Simulation summary

Compound & Symmetry & Case & Method & Remark & Result \\
\hline
hydroxylated ZrO2(-111) of the monoclinic phase, with 4.5 bridging OH groups per nm² & - & reaction O-Zr(OtBu)3* + H2O → O-Zr(OH)(OtBu)2* + tBuOH (co-reactant's ligand exchange; following O-H* + Zr(OtBu)4 → O-Zr(OtBu)3* + tBuOH; the grafted Zr is bonded to two O of the surface), in-plane supercell area of 1.33 nm² & HSE06-D3(BJ)//r²SCAN+rVV10 & - & E_LUMO − E_vac of the slab after reaction, with any gaseous byproduct removed -1.23 eV \\
the reaction Ru(cymene)(chd)* → Ru(cymene)* + chd* on Ru(0001) precovered with 10.1 H per nm² & - & 1.59 nm² cell, chd: 1,3-cyclohexadiene, cymene: p-cymene & r²SCAN+rVV10//rev-vdW-DF2 & the same calculation in rev-vdW-DF2 missed its lab check on clean surfaces' barriers; the layer rearranges into a higher form than its reference, and a lower one may exist; the search may have missed a lower arrangement of the layer; the path may rise further; only an estimate, as no saddle converged & reaction barrier measured from the adsorbed reactant 1.37 eV \\
β-Ga2O3 & C2/m & Li on Ga's site next to Zr on Ga's site, charge 0, spin 1/2, on the Ga site with 4 O at a mean 1.84 Å and the Ga site with 6 O at a mean 2.00 Å, about C1 symmetry, nucleus: Ga with 4 O at 1.83 to 1.86 Å, 3.28 Å from the atom with the most spin & HSE06 & the sign means little, as η is near 1 & ⁶⁹Ga quadrupolar coupling constant CQ 16.2 MHz; EFG asymmetry parameter η 0.90 \\
CdTe (F-43m) with Cl on 6.25% of the Te sites (9.0×10²⁰ cm⁻³) & - & periodic array of neutral dopants, at the undoped r2SCAN+rVV10 lattice, no spin-orbit coupling & LAK on r²SCAN geometries & the same calculation in HSE06 missed its lab check; the Fermi level is uncertain; the sampled k-points may miss some valleys & Fermi level position with respect to the valence band edge (EF − Ev) 2.289 eV; absorption-edge blueshift 0.990 eV \\
reaction Al(CH3CH(CH2)CH3)3I* + Cu* → Al(CH3CH(CH2)CH3)2I* + Cu(CH3CH(CH2)CH3)* on Al/Cu-terminated η2-CuAl(001) (axes b < c < a) & - & - & harmonic transition-state theory on optB88-vdW//rev-vdW-DF2 & the same calculation in rev-vdW-DF2 missed its lab check on barriers; DFT didn't follow the whole path & log10(kf/s⁻¹) at 200 °C, per site at unit coverages 8.1; log10(kf/s⁻¹) at 300 °C, per site at unit coverages 8.9; log10(kf/s⁻¹) at 400 °C, per site at unit coverages 9.4; log10(k_rev/s⁻¹) at 300 °C, per site at unit coverages 2.2 \\
gas-phase abstraction W((CH3)3CN)2(N(CH3)2)2 + CH3 → W((CH3)3CN)2(CH3NCH2)(N(CH3)2) + CH4 & - & - & r²SCAN-D4//ωB97X-D3(BJ) & the same calculation in ωB97M-V missed its lab check on transition metals' reaction enthalpies & ΔH of reaction at 298 K -64.8 kJ mol⁻¹ \\
alpha-quartz SiO2 & P3221 & Hf on Si's site next to Hf on Si's site, in its lowest form at each charge & DD-r²SCAN & the pair may not be bound; depends on the cell's size; not checked against measurements & pressure derivative of the (+1/0) level position above the valence-band maximum 137 meV/GPa; shift per unit pressure of the (+1/0) trap depth measured from the conduction band edge, EC − ET -8 meV/GPa \\
isolated Cl2 molecule on free-standing 1L h-BN with an 16-atom pyrene-type pore whose 10 rim atoms are each bonded to one H & - & relaxed defect has inequivalent sides, one taken as the top & r²SCAN+rVV10 & r2SCAN+rVV10 missed its lab check on the few such cases measured; bonds of the sheet break open; the molecule pulls one of the sheet's atoms from its place; HCl comes free of the sheet; one such state, which may not be the lowest & energy relative to the free gas (dissociated) -2.59 eV \\
reaction Pt(CH3)3(Cp)* + H* → Pt(CH3)2(Cp)* + CH4* on Si-terminated PtSi(011) (axes b < a < c) precovered with 2.5 H per nm² & - & in-plane cell area 1.58 nm² & rev-vdW-DF2 & this method missed its lab check on clean surfaces' barriers & Ea relative to separately adsorbed reactants 1.01 eV; transition-state destabilization relative to the clean surface, both energies referenced to the gas (positive = less stable) 0.04 eV \\
m-HfO2 & - & W in an interstitial position, spin magnetic moments of 1 and 0 μB in charge states +3 and +2, respectively & HSE06 & the host also self-traps holes; such values missed their lab check & PL FWHM (0 K, hole capture, initial charge +2) 0.47 eV \\
H-saturated Ge(111) (one H bonded to each top Ge atom) after 1.6 HCl per nm² have been adsorbed & - & removal of one surface atom as GeCl2(g), surface area of 1.25 nm² per cell & HSE06//r²SCAN+rVV10 & not checked against measurements; a rebuilt layer, which a real surface needn't reach; an upper bound & removal energy at the easiest site found, with any ligands taken from the surface 2.49 eV \\
In-Ga-Zn oxide (amorphous, 2:3:1 metal atomic ratio) & - & O atom (neighbours Ga at 1.90 Å (which has 4 O), Ga at 1.90 Å (4 O), Zn at 2.00 Å (4 O), Zn at 2.15 Å (4 O)), defect-free, melt-quenched sample 8, broadened by 1 eV, energy scale aligned to the experimental peak of ZnO & r²SCAN with a full core hole & not checked against measurements; a learned potential made the glass & O K-edge absorption cross section at the 1st of 2 peaks 1.34 Mb; O K-edge absorption cross section at the 2nd of 2 peaks 0.74 Mb \\
periclase (MgO) & - & complex of Al replacing Mg and B replacing Mg, charge +2, atom: O with 1 B at 1.41 Å and 4 Mg at 2.17 to 2.25 Å, 1.4 Å from the defect & PBEsol ΔSCF on r²SCAN geometries & such values missed their lab check & O 1s core-level binding energy shift from the defect-free crystal 2.52 eV \\
the reaction MoOCl4* + H* → MoOCl3* + HCl* on Mo/Si-terminated tetragonal MoSi2(110) & - & - & optB88-vdW//rev-vdW-DF2 & the same calculation in rev-vdW-DF2 missed its lab check & Ea relative to separately adsorbed reactants 1.35 eV \\
Al-terminated NiAl(100) slab with H substituted at one Al site 5.7 Å below the surface & - & H at the vacancy edge, cost of creating the vacancy included & r²SCAN+rVV10 on rescaled rev-vdW-DF2 geometries & the same calculation in rev-vdW-DF2 missed its lab check on pure metals; the clean slab may be magnetic & substitution energy of H for Al, H from gaseous ½ H2, Al returned to solid Al 2.84 eV \\
Bi_2 cluster on α-Al2O3(0001) hydroxylated with 15.3 bridging OH per nm² & - & lowest-lying isomer found, unreacted with the support & r²SCAN+rVV10 & this method missed its lab check; the flat form isn't level & energy per atom to break the cluster up completely into isolated adatoms on the surface 1.14 eV; binding energy of one atom to the rest of the adsorbed cluster, relative to an isolated adatom (positive if bound) 2.28 eV; binding energy per atom relative to free atoms (positive = bound) 1.43 eV \\
Cl-substituted CdTe (F-43m, 3.12% Cl occupancy on the Te site, 4.5×10²⁰ cm⁻³) & - & periodic dopant array, charge state q = 0, cell fixed to the undoped r2SCAN+rVV10 lattice, no SOC & LAK on r²SCAN geometries & not checked against measurements; the sampled k-points may miss some valleys & EF − EC (undoped host with the same number of electrons in jellium) 0.967 eV \\
In-Ga-Zn oxide (amorphous, 3:2:1 metal atomic ratio) & - & O atom (bonded to 1 In, 1 Ga and 2 Zn; 2.83 Å from the defect) at an O vacancy (charge 0; the missing O was bonded to 1 In, 1 Ga and 2 Zn; nearest metals In at 1.7 Å, Zn at 1.9 Å, Zn at 2.2 Å, Ga at 2.6 Å and In at 3.6 Å) & r2SCAN & not checked against measurements; a learned potential made the glass; includes a lasting rearrangement of the glass; with the core hole its sign may differ & O 1s binding energy shift without final-state effects, relative to the O average in the defect-free film 0.46 eV; initial-state O 1s core-level shift (CLS) from the same atom's binding energy in the pristine structure -0.08 eV \\
cubic AlSb & - & H in an interstitial position, defect charge +1, concentration 1e20 cm⁻³, carrier-phonon scattering not included & PBEsol (partly with r²SCAN force constants) + T-matrix and Boltzmann transport & the same calculation in r2SCAN missed its lab check on dopants that give free carriers; the defect's scattering is probably a little low; rough, as an atom is too loosely held to be harmonic & mean phonon-defect scattering rate τ⁻¹ at a frequency of 0.5 THz 0.078 ns⁻¹; mean phonon-defect scattering rate τ⁻¹ at a frequency of 1 THz 4.0 ns⁻¹; mean phonon-defect scattering rate τ⁻¹ at a frequency of 1.5 THz 53 ns⁻¹; mean phonon-defect scattering rate τ⁻¹ at a frequency of 2 THz 31 ns⁻¹; mean phonon-defect scattering rate τ⁻¹ at a frequency of 3 THz 8.4 ns⁻¹ \\
bare Ir(111) surface & - & loss peak (mostly the antisymmetric C-H stretch of CH3 bonded to C) in the infrared difference spectrum (after less before, reacting groups only, field normal to the surface, 20 cm-1 line width) of the step Et* + H* → C2H6 (earlier: C2H6 dissociates at a bond to H), in-plane cell area of 1.0 nm² & r²SCAN+rVV10 & not checked against measurements; the product may have lower forms & infrared (IR) absorption intensity lost per simulation cell, as for one line of the same height 17 km/mol \\
H interstitial near the interfaces of Hf0.5Zr0.5O2 on SiO2 on Si(001) & - & at 2.3 Å from interface 2 into a-Hf0.5Zr0.5O2 (first SiO2/a-Hf0.5Zr0.5O2 interface), q = +1: bonded to 1 O, q = -1: bonded to 2 Hf & HSE06 & one site in one model; the H stays a proton, with its electrons on the stack's own atoms & net spin magnetic moment in charge state 0 1 Bohr magnetons; closest-neighbor bond length of the H atom, to O, charge state 0 0.962 Å; IAO-based partial atomic charge on H at total charge 0 0.40 e; Hirshfeld spin population of the most spin-polarized atom, Zr, charge state 0 0.43 Bohr magnetons \\
interstitial H at the Σ5 (310)[001] symmetric tilt grain boundary in diamond-cubic Si & - & most stable interstitial site, charge 0, one solute atom per 0.94 nm² & r2SCAN & not checked against measurements & solute segregation energy, referenced to an interstitial site in bulk Si (negative values favour segregation) -0.52 eV \\
polar orthorhombic (Pca21) HfO2 with Y on 6.25% of the cation sites and compensating vacancies on 1.56% of the O sites & - & (001) film at -2% biaxial strain, one quasi-random Hf30Y2O63 cell, lowest unconstrained path found for polarization reversal in 32 formula units & HSE06 on r²SCAN+rVV10 geometries & - & calculated energy band gap (at the transition state) 5.11 eV \\
amorphous InGaO_x (In/Ga = 1/1) & - & Ga atom (bonded to 5 O; 3.75 Å from the defect) at an O vacancy (charge 0; the missing O was bonded to 2 In and 2 Ga; nearest metals Ga at 1.3 Å, In at 1.9 Å, In at 2.2 Å, Ga at 2.6 Å and Ga at 3.6 Å) & LAK on r²SCAN geometries & such values missed their lab check; a learned potential made the glass & ⁷¹Ga C_Q -16.4 MHz \\